Calculations on a Si atom (bonded to 4 Si at 2.31 to 2.35 Å; 4.0 Å from the defect's centre; 4.2 Å into the Si from the interface) at a Si vacancy (charge 0; 0.9 Å into the Si from the interface) in a stack of SiO2-on-silicon system with (111) substrate orientation with r2SCAN ΔSCF on HSE06 geometries (remark: atoms' shifts narrowly missed their lab check; one small model of the interface; the frozen core made Si's shifts 12% too large in test molecules) yield a binding-energy shift of the Si 2p photoemission line from its mean position in the defect-free Si interior of -0.19 eV.